formula	space group	case	method	shear elastic modulus [GPa]	E [GPa]
Cs4Hf10Zr4C7O14	R3	-	DFT-r2SCAN	42	111
CsSc2OTe2	P4/mmm	-	DFT-PBEsol	28	68
ordered MgTe0.25S0.75	Pmn21	-	DFT-r2SCAN	18	49
ScHfAl	Cmmm	-	DFT-r2SCAN	41	106
ordered Mg0.5Zn0.5Te0.25S0.75	P-4m2	-	DFT-r2SCAN	25	66
Cs2Li4SrGe16Si8P24	P4/m	-	r²SCAN+rVV10	22	55
Pt2Sn3	P63/mmc	-	DFT-r2SCAN	35	97
CoAl3	Cmcm	spin polarization neglected	DFT-r2SCAN	86.4	213